| compound | symmetry | case | experiment | theory | remark | result |
|---|---|---|---|---|---|---|
| tetragonal HfNV2 | P4/nmm, tetragonal | - | - | r2SCAN-L | - | computed band gap 0.0 eV |
| tetragonal Hg2S7Zn5 | I-4m2, tetragonal | - | - | MACE-MPA-0+D3(BJ) (machine-learned potential) | - | volume 21 Å³/atom |
| tetragonal Ga4MnNi5 | P4/mmm, tetragonal | at a pressure of 20 GPa | - | WC | - | net magnetic moment 0.4 μB/atom |
| monoclinic Co2Pb2Ti3Zr | Pm, monoclinic | - | - | DFT-r2SCAN | - | volume 18 Å³/atom |
| CoNi4Cu3 | P2/m | - | - | PBEsol+SOC | - | density of states within about 0.2 eV of the Fermi level 1.143 states/eV per atom; largest spin moment on one atom 1.689 μB; largest orbital moment on one atom, in size 0.090 μB |
| monoclinic Al4Co2Pt | C2/m, monoclinic | R-3m site ordering, fraction of unlike pairs = 100% | - | DFT-r2SCAN | - | lattice constant a 7.065 Å; lattice constant b 4.079 Å; lattice constant c 6.928 Å; density 7.445 g/cm³; mean distance to the nearest neighbour 2.425 Å |
| trigonal AlFeH6Na | P312, trigonal | -1.5% equibiaxial strain in (0001) | - | GLLB-SC | - | mean electron effective mass 1.10 m_e |
| orthorhombic AgScSrTe3 | Cmcm, orthorhombic | - | - | MACE-MPA-0+D3(BJ) (machine-learned potential) | without LO-TO splitting | highest zone-center phonon frequency 195 cm-1 |
| cubic Xe | Fm-3m, cubic | at a pressure of 4 GPa | Xe (fcc, Fm-3m) at ambient pressure: density 3.78 g/cm³ | HSE06+D3 | - | lattice constant a 5.559 Å; density 5.075 g/cm³; mean distance to the nearest neighbour 3.931 Å; mean distance from the Xe site to its 12 nearest neighbours 3.931 Å |
| trigonal Al2In | P-3m1, trigonal | -3% equibiaxial strain in (0001) | - | vdW-DF-cx | - | density of states within about 0.2 eV of the Fermi level 0.401 states/eV per atom; mean Fermi velocity 12.96 10⁵ m/s |
| orthorhombic C4H3F2N | Pbca, orthorhombic | at a pressure of 1 GPa | - | HSE06+D3(BJ) | - | computed smallest direct gap 4.609 eV |
| Cr3NiN | P-4m2 | - | - | HSE12 | - | computed band gap 0.0 eV |
| Ni4Pt3 | Imm2 | - | - | PBEsol+DMFT | - | largest lasting moment of a d shell in the paramagnet 0.380 μB; largest instantaneous moment of a d shell 1.060 μB; mass enhancement of the quasiparticles 1.829 |
| cubic Ag2Cl6Re | Fm-3m, cubic | - | - | WC | - | largest spin moment on one atom 1.926 μB; median energy of the optical transitions 5.718 eV |
| As2STe2 | R-3m | - | - | DFT-HSE06 | - | computed smallest direct gap 1.042 eV |
| CaMnPH | P63mc | - | - | DFT-r2SCAN | not the ground state | density of states within about 0.2 eV of the Fermi level 0.382 states/eV per atom; spin polarisation near the Fermi level -48.48 %; largest spin moment on one atom 3.136 μB |